Simulation summary

* RbGeBr3 [R3m]: r2SCAN+rVV10 formation energy from the elements -1.17 eV/atom
* CsCaHfF7 [Cmcm]: DFT (r2SCAN) formation energy from the elements -3.99 eV/atom
* Li2PbSn [Fm-3m]: DFT-PBE formation energy from the elements -0.30 eV/atom
* Ba2MgH6 [P-3m1]: DFT (r2SCAN) formation energy from the elements -0.57 eV/atom
* PaPt2In [Fm-3m]: DFT (r2SCAN) formation energy from the elements -0.86 eV/atom
* PtGeAs [Pbca]: r2SCAN+rVV10 formation energy from the elements -0.47 eV/atom
* CaAu12Pb3Bi2 [Imm2]: DFT (r2SCAN) formation energy from the elements -0.17 eV/atom
* NaOH [Cmc21]: r2SCAN+rVV10 formation energy from the elements -1.48 eV/atom [measured: NaOH (Cmcm): formation enthalpy = -1.471 eV/atom (298 K)]
* CaCuC [C2/m], treated as non-magnetic: r2SCAN+rVV10 formation energy from the elements -0.04 eV/atom
* ZrSn3O8 [P2]: DFT-PBEsol formation energy from the elements -2.14 eV/atom
* LaThAl4 [P6/mmm]: DFT (r2SCAN) formation energy from the elements -0.51 eV/atom
* ScNi3 [Pm-3m]: BEEF-vdW formation energy from the elements -0.42 eV/atom